With hybrid DFT (HSE06), we obtain for BaNiO₅Yb₂ in Immm, No. 71 (+0.75% axial strain in the [001] direction) (remark: 4f levels left out) a theoretical bandgap energy of 3.36 eV.

Calculations on Sb₂Sc₂Se₃Te₃ in R3m, No. 160 (-1.5% equibiaxial strain in (0001)) with r2SCANh yield a theoretical bandgap energy of 0.86 eV.

Calculations on CaSiN2 in I-42d with DFT (r2SCAN) yield a theoretical bandgap energy of 4.48 eV. When CaSiN2 (orthorhombic, Pbca) is measured, the optical gap is 4.16 eV (powder, diffuse reflection spectrum).

With optB88-vdW, we obtain for manganese tetraboride (MnB₄) in Immm, No. 71 a theoretical bandgap energy of 0.00 eV.

With hybrid DFT (HSE06), we obtain for C₄Si₂VW in P3m1, No. 156 (in the NbWSi₂C₄ lattice) a theoretical bandgap energy of 0.00 eV.

Calculations on SrMoO3 in Imma (+0.8% biaxial strain in the (001) plane) with hybrid DFT (HSE06) yield a theoretical bandgap energy of 0.00 eV.

Calculations on Se₂Te₄W₃ in P6̄m2, No. 187 (+2% (0001) biaxial strain, out-of-plane dimension fixed) with DFT-LDA yield a theoretical bandgap energy of 0.16 eV.

With DFT (r2SCAN), we obtain for Ru4Ga in I4/m a theoretical bandgap energy of 0.00 eV.